r²SCAN run on CsLiSnO3 in P21/m, No. 11 finished: effective mass of electrons = 0.43 m₀
r²SCAN run on TmFe2B2 in I4/mmm, No. 139 (remark: 4f moments left out) finished: logarithmic derivative of the magnetic moment with respect to volume = 0.79, modulus of hydrostatic compression = 185 GPa
r²SCAN run on BaPt2Si2 in Fddd, No. 70 finished: ρλ product along the least favorable axis = 24.0 ×10⁻¹⁶ Ω m²
r²SCAN run on CsNa2Cu3As2 in R-3m, No. 166 finished: average volume per atom = 24 Å^3/atom
r²SCAN+rVV10 shifted to the HSE06 gap run on Zn3I2Cl4 in P-4m2 finished: long-wavelength refractive index = 1.92, ε∞ = 3.70, RI at 589 nm = 1.97, Δn(λ → ∞) = 0.004, Δn(589 nm) = 0.003, Abbe number (νd) = 26
r²SCAN+rVV10 run on Rb2TaBr5Cl in I4mm, No. 107 finished: E_above_hull = 0.0 meV/atom, cohesion energy = 3.67 eV/atom, density ρ = 4.61 g/cm3, energy of formation including the spin-orbit interaction = -1.591 eV/atom
r²SCAN run on Cu3TaTeS3 in R3m, No. 160 finished: effective mass of electrons = 1.20 m₀
r²SCAN run on Y2W2O9 in P21/c, No. 14 finished: bulk modulus K = 138 GPa
r²SCAN shifted to the HSE06 gap run on AgCu3F7 in P-1 finished: direct-transition absorption onset at α = 1 × 10⁴ cm⁻¹ = 3.47 eV, computed energy difference ΔE (absorption onset minus band gap) = 0.08 eV, direct-transition absorption onset at α = 10 × 10⁴ cm⁻¹ = 3.54 eV, α_direct at λ = 589 nm = 0.00 per μm, maximum theoretical PV efficiency for a 0.5-micrometer-thick absorber (direct absorption only) = 1.4 %
r²SCAN+SOC run on C3H6NO5PZn in P21/c, No. 14 finished: r2SCAN Eg w/ SOC = 5.29 eV
r²SCAN+U run on Magnéli phase Ti5O9 finished: maximum spin moment within an atomic sphere = 0.61 μ_B
r²SCAN run on Sr6Ag2O in P21/c, No. 14 finished: enthalpy of formation = -0.7 eV/atom
r²SCAN run on K4Os2O9 in C2 finished: cohesive energy including spin-orbit coupling = 4.50 eV/atom
r²SCAN shifted to the HSE06 gap run on Cu2CdSiS4 in Pmn21, No. 31 finished: computed energy difference ΔE (absorption onset minus band gap) = 0.17 eV, direct-transition absorption onset at α = 10 × 10⁴ cm⁻¹ = 3.80 eV, α_direct at λ = 589 nm = 0.00 per μm, maximum theoretical PV efficiency for a 0.5-micrometer-thick absorber (direct absorption only) = 11.9 %
r²SCAN+rVV10 run on In4SnTe3 in I4/mcm finished: average In Bader charge = 0.42 e, average Sn Bader charge = 0.63 e, average Te Bader charge = -0.78 e
r²SCAN+rVV10 run on Y4Sb2AsS in P2/m finished: hyperbolic window width = 0.00 eV, interband ε2 averaged over 800–2500 nm = 2.9